| crystal | space group | case | method | remark | result |
|---|---|---|---|---|---|
| Sc2Pt11AuIn2 | I4/mmm, no. 139 | - | DFT-PBEsol | - | V/N 15.8 A^3/atom |
| IrRhCuSi | F-43m, no. 216 | - | vdW-DF-cx | - | electronic density of states near the Fermi level (within about 0.4 eV) 0.426 states/eV per atom |
| BaZn2AsSb | P4/nmm, no. 129 | - | DFT-HSE06 | - | calculated electronic band gap 0.00 eV |
| VCoSi | P-62m | neutral V-on-Co antisite, 27-atom cell | DFT-r2SCAN | doubtful | electronic density of states near the Fermi level (within about 0.4 eV) 0.673 states/eV per atom; spin polarization P close to the Fermi level 24.42 %; total magnetization of the cell 11.51 Bohr magnetons; maximum local spin moment 1.132 Bohr magnetons |
| BaScAuTe3 | P2_1/m, no. 11 | - | DFT (LDA) | doubtful: it includes the strain energy of another functional's geometry | formation energy -1.12 eV per atom |
| Pu2Rh2In (100) surface | P4/mbm, no. 127 | 7.4 Å film | DFT-PBEsol | - | γ_surf 1.50 J/m² |
| Ta8HfVB12 | C2/m, no. 12 | - | OFR2 | - | electronic density of states near the Fermi level (within about 0.4 eV) 0.260 states/eV per atom |
| Al6N3P2As | Pm | Te substituting for As, 1 in 4 | OFR2 | doubtful: it includes the strain energy of another functional's geometry | energy of substitution 1.30 eV |
| NaSr3RuO6 | R-3c, no. 167 | Rh at the Ru position, 1 in 4 | DFT-PBEsol | not the ground state; doubtful | calculated widest DOS gap near the Fermi level E_F 0.340 eV; calculated energy gap between occupied and unoccupied states 0.000 eV |
| velikite (Cu2HgSnS4) | - | Pb at the Cu position, 1 in 8 | DFT-r2SCAN | - | energy of substitution 1.34 eV |
| ScIn6GaN8 | Pm, no. 6 | neutral vacancy on the N sublattice (site 7 of 8), 32-atom cell | DFT-PBEsol | - | average outward relaxation of the first-neighbor shell around the defect -0.003 Å; greatest distance moved by any host atom 0.248 Å |
| CrMoC | Ima2, no. 46 | - | DFT-r2SCAN | - | electronic density of states near the Fermi level (within about 0.4 eV) 0.746 states/eV per atom; energy of mixing ΔE_mix (reference states: Cr2C and Mo2C, both in space group I4/mcm) 66.46 meV/atom |
| TaAuAg | P4/nmm, no. 129 | - | r²SCAN+SOC | doubtful: it includes the strain energy of another functional's geometry | formation energy -0.11 eV per atom |
| Ir4CoAl5 (110) surface | P4/mmm, no. 123 | 8.4 Å film | DFT-PBEsol | - | net magnetization 0.01 Bohr magnetons per atom |
| AcHO2 | P21/m | - | DFT-HSE06 | - | unit-cell parameter a 4.561 Å; lattice parameter b 4.098 Å; unit-cell parameter c 6.673 Å; ρ 7.231 g/cm^3; mean NN distance 1.723 Å; lattice angle β of the conventional cell 106.8 ° |
| Ru2CoNi2Al5 (110) surface | P4/mmm, no. 123 | 6.2 Å film | SevenNet-l3i5 (machine-learned potential) | - | γ_surf 1.90 J/m² |
| W5Ag3 | Immm, no. 71 | - | r²SCAN+SOC | - | V/N 16.2 A^3/atom |
| MgSi2O5 (001) surface | Cmcm, no. 63 | 9.6 Å film | HSE12s | doubtful: it includes the strain energy of another functional's geometry | γ_surf 0.92 J/m² |
| HfTaSe2Te2 | P2/m, no. 10 | Lu at the Hf position, 1 in 4 | HISS | - | electronic density of states near the Fermi level (within about 0.4 eV) 0.290 states/eV per atom |
| Lu4As2SbBi | P2/m | - | DFT-PBEsol | - | electronic density of states near the Fermi level (within about 0.4 eV) 0.196 states/eV per atom |
| Al3As2Sb (10-10) surface | P6_3mc, no. 186 | 10.7 Å film | HSE12s | - | calculated electronic band gap 1.45 eV |
| Sc6In2N | Fm-3m, no. 225 | neutral vacancy on the N sublattice, 36-atom cell, from the pure elements | MACE-MPA-0 (machine-learned potential) | - | formation enthalpy 4.53 eV |
| Ga2SiSe | I-42d | (110) surface, 6.0 Å film | DFT-HSE06 | - | electron affinity χ 4.60 eV |
| BaRuP (101) surface | P4/nmm, no. 129 | 14.9 Å film | optB88-vdW | - | electronic density of states near the Fermi level (within about 0.2 eV) 0.643 states/eV per atom |